First-principles data

crystal & symmetry & case & method & remark & result & experiment \\
\hline
LuIn2GaO6 & R3, #146 & at the lattice parameters of ScIn2GaO6 & DFT (r2SCAN) & - & calculated smallest direct gap 3.080 eV & - \\
t-ZrO2 & - & at a pressure of 1.5 GPa & HSE03 & - & calculated band gap 5.5 eV & ZrO2 (tetragonal, P42/nmc) at ambient pressure: band gap 5.8 eV \\
CaTa2O6 & Fm-3m & - & SevenNet-0 (machine-learned potential) & - & shear modulus (Hill average) 104.4 GPa; Young's modulus (Hill average) 267.4 GPa; elastic constant C11 452.5 GPa; elastic constant C12 78.90 GPa; elastic constant C44 69.21 GPa; Poisson's ratio (Hill average) 0.281 & - \\
ZrPtS4 & P3m1 & - & PBE+D3(BJ) & - & volume 20 Å³ per atom & - \\
NiAl & C2/m, #12 & (010) biaxial strain, ε∥ = +2%, ε⊥ = 0 & DFT-LDA & - & density of states within about 0.2 eV of the Fermi level 0.533 states/eV per atom; energy relative to the unstrained cell 11.13 meV/atom; mean in-plane stress, positive in tension 7.054 GPa & - \\
NaCaP & P-62m, #189 & - & DFT (PBEsol) & - & elastic Debye temperature 440.7 K & - \\
Ge4S2SeTe & Cm, #8 & uniaxially strained by +3% along [001] & DFT (PBEsol) & doubtful: the gap is so narrow that the bands may be inverted & hole mass (harmonic mean over directions) 0.226 m_e & - \\
TiPtS4 & P2/m, #10 & - & PBE+D3(BJ) & - & lowest optical phonon at the zone centre (negative if imaginary) -199.1 cm⁻¹ & - \\
Hf3SnO8 & Amm2 & -0.75% uniaxial strain along [001] & DFT (PBE) & - & calculated smallest direct gap 2.928 eV & - \\
Zr3GeO8 & Pmm2, #25 & - & rSCAN & - & calculated smallest direct gap 2.623 eV & - \\
TiNiSn & F-43m & on the lattice of HfNiSn & DFT (PBEsol) & - & largest spin moment on one atom 0.000 μB & - \\
CdZnAsI & R3m, #160 & -2% equibiaxial strain in (0001) & PET-OMAD-S (machine-learned potential) & without LO-TO splitting & highest zone-center phonon frequency 261 cm⁻¹ & - \\